Calculated properties

HfIrAl5 (P4/mmm), tantalum-for-hafnium substitution, substitution level 1/4 | SG4 | energy of substitution 1.2 eV
MnNiN2 (I-42d), aluminum-for-nickel substitution, substitution level 1/8 | SevenNet-0 (machine-learned potential) | energy of substitution -1.9 eV
Hf2TaNbGe2 (Immm), Ti substituting for Hf, 1 in 10 | PET-MAD-S 1.6 (machine-learned potential) | energy of substitution 0.3 eV
Ti6Ga2C (P-62m), zirconium-for-titanium substitution (14-fold site), substitution level 1/18 | DFT-LDA (remark: doubtful: it includes the strain energy of another functional's geometry) | energy of substitution 0.6 eV
Sn2WMo2S10 (P1), indium-for-tin substitution, substitution level 1/4 | r2SCAN+rVV10 | energy of substitution 0.0 eV
PtSSe, chlorine-for-selenium substitution in a sheet, substitution level 1/12 | r2SCAN meta-GGA | energy of substitution 0.8 eV
NbW3Se8 (Imm2), antimony-for-tungsten substitution (site 1 of 2), substitution level 1/6 | rVV10 | energy of substitution 3.1 eV
monoclinic Y2O3 (C2/m), germanium-for-oxygen substitution (site 3 of 5), substitution level 1/27 | DFT-LDA (remark: doubtful: it includes the strain energy of another functional's geometry) | energy of substitution 10.5 eV
CuGe3As4 (Pmn21), antimony-for-arsenic substitution (site 1 of 3), substitution level 1/16 | PET-MAD-S 1.6 (machine-learned potential) (remark: doubtful: it relaxed to a cell whose proportions differ from the given one's by over 8%) | energy of substitution 0.3 eV
Ga6NP2As3 (Pm), oxygen-for-nitrogen substitution, substitution level 1/4 | r2SCAN meta-GGA (remark: doubtful) | energy of substitution -2.6 eV
Mg2CdSe2Te (Cm), mercury-for-cadmium substitution, substitution level 1/6 | GGA-PBEsol | energy of substitution 0.7 eV
WAl5 (P6322), Mo substituting for W, 1 in 6 | TPSS (remark: doubtful: it includes the strain energy of another functional's geometry) | energy of substitution -0.5 eV
ScTiSi (P4/nmm), tantalum-for-titanium substitution, substitution level 1/8 | GGA-PBEsol | energy of substitution 0.2 eV
AgPS (Pnma), tellurium-for-sulfur substitution, substitution level 1/8 | HSE06 hybrid DFT | energy of substitution 0.7 eV
ordered In0.875Al0.125P0.5As0.5 (Cm), antimony-for-phosphorus substitution (site 2 of 4), substitution level 1/12 | r2SCAN+rVV10+SOC | energy of substitution 0.6 eV
TiPd2 (I4/mmm), Cd substituting for Ti, 1 in 9 | HSE06 hybrid DFT | energy of substitution 1.4 eV
Zn2BiVO6 (P-1), Ge substituting for Bi, 1 in 4 | r2SCAN+rVV10 | energy of substitution 0.9 eV
AsP3 (R3), silicon-for-arsenic substitution, substitution level 1/18 | GGA-PBEsol | energy of substitution 0.4 eV
Y5Sb3 (P63/mcm), lanthanum-for-yttrium substitution (15-fold site), substitution level 1/20 | SOGGA11 | energy of substitution 0.1 eV
Ca2Pd4ZnGe3 (P-4m2), In substituting for Pd (site 1 of 3), 1 in 16 | SOGGA11 (remark: doubtful: it includes the strain energy of another functional's geometry) | energy of substitution 1.1 eV
CaGe2O5 (P-1), sodium-for-germanium substitution (site 1 of 3), substitution level 1/8 | mBEEF (remark: doubtful: it includes the strain energy of another functional's geometry) | energy of substitution 5.9 eV
pyrite-type PdN2, cobalt-for-palladium substitution, substitution level 1/16 | r2SCAN meta-GGA (remark: doubtful) | energy of substitution 0.0 eV
YAlO3 (Pnma), Se substituting for Al, 1 in 8 | r2SCAN+rVV10 (remark: doubtful: it includes the strain energy of another functional's geometry) | energy of substitution 11.2 eV
Cu2GeS2Se (Imm2), zinc-for-copper substitution, substitution level 1/10 | vdW-DF2 (remark: doubtful: it includes the strain energy of another functional's geometry) | energy of substitution -0.5 eV
Nb2Sn3S6Se4 (P1), tantalum-for-tin substitution (next to 4 S and 2 Se), substitution level 1/6 | SevenNet-l3i5+D3(BJ) (machine-learned potential) | energy of substitution -1.7 eV
ordered Rb0.5K0.5SnBi (P3m1), antimony-for-bismuth substitution (site 2 of 2), substitution level 1/8 | GGA-PBEsol | energy of substitution -0.2 eV
Cu11Al (P-62m), palladium-for-copper substitution (site 4 of 4), substitution level 1/33 | DFT-LDA (remark: doubtful: it includes the strain energy of another functional's geometry) | energy of substitution -0.2 eV
Ir (I4/mmm), substitutional niobium impurity, substitution level 1/36 | r2SCAN+SOC | energy of substitution -2.2 eV
ordered Ga0.125Al0.875As (Amm2), cadmium-for-aluminum substitution (site 4 of 4), substitution level 1/21 | HSE06 hybrid DFT (remark: doubtful) | energy of substitution 2.0 eV
ordered In0.25Al0.75P0.75Sb0.25 (R3m), zinc-for-aluminum substitution (next to 4 P), substitution level 1/12 | rVV10 | energy of substitution 0.7 eV
In2AlN3 (R3), arsenic-for-nitrogen substitution (site 2 of 4), substitution level 1/24 | rev-vdW-DF2 (remark: doubtful: it includes the strain energy of another functional's geometry) | energy of substitution 2.9 eV
Ag2CdSiS4 (Pmn21), Zn substituting for Ag, 1 in 8 | GGA-PBEsol | energy of substitution 0.4 eV